Computed values

Mn3Fe2O6 (space group P1)
functional: PBE+U
largest spin moment on one atom: 4.570 μB

TiPtSi (space group Pnma), in the TiNiSi lattice
functional: PBEsol
mean distance to the nearest neighbour: 2.344 Å
mean distance from the Pt site to its 12 nearest neighbours: 2.627 Å

SnZnO2 (space group P3m1)
functional: SevenNet-0 (machine-learned potential)
volume: 16 Å³/atom

Ba2ZrTiO6 (space group P4/mmm), at 10 GPa
functional: PET-OMAD-S (machine-learned potential)
volume: 13 Å³/atom

Zr2VRu3Si3 (space group Amm2), applied [100]–[010] shear of +5.4%
functional: PET-OMat-S (machine-learned potential)
energy relative to the unstrained cell: 15.95 meV/atom
shear stress: 6.200 GPa

zincblende CdO
functional: PBEsol
lattice constant a: 5.073 Å
density: 6.532 g/cm³
mean distance to the nearest neighbour: 2.197 Å
shortest distance from O to its first shell of neighbours: 2.197 Å
longest distance from O to its first shell of neighbours: 2.197 Å
experiment: CdO (Fm-3m): density 8.15 g/cm³ (293 K, crystalline)

ordered Mg0.5Cd0.5S (space group R-3m), +1.5% biaxial (0001) strain at constant perpendicular cell length
functional: PBE
lowest optical phonon at the zone centre (negative if imaginary): 97.07 cm⁻¹
mean electronic relative permittivity: 6.943
long-wavelength refractive index (mean over directions): 2.635

Sr2TiNbO6 (space group I4/m), -3% biaxial strain in the (001) plane
functional: r²SCAN+rVV10
calculated band gap: 0.0 eV

TiW (space group Cmmm), +1.5% [010] uniaxial strain
functional: r2SCAN
remark: without LO-TO splitting
highest zone-center phonon frequency: 239 cm-1

C14 Be2Cr, (10-10) plane strained biaxially by -1.6%
functional: PBE
remark: doubtful
calculated band gap: 0.0 eV

PbSnSeTe (space group R3m), at 1 GPa
functional: PET-OMAD-S (machine-learned potential)
remark: without LO-TO splitting
highest zone-center phonon frequency: 125 cm-1

ZrTi4Nb3N8 (space group R3m), at 10 GPa
functional: optB88-vdW
density of states within about 0.4 eV of the Fermi level: 0.379 states/eV per atom

PbGe2SiO8 (space group C2)
functional: revTPSS
calculated band gap: 1.8 eV

IrP2 (space group P2_1/c)
functional: WC
mean electron effective mass: 0.86 m_e

ordered Al0.25Ga0.75N (space group P3m1), -2.25% [11-20] uniaxial strain
functional: PBEsol
volume: 11 Å³/atom

phenacite-type Ge3N4
functional: PBE
calculated band gap: 2.0 eV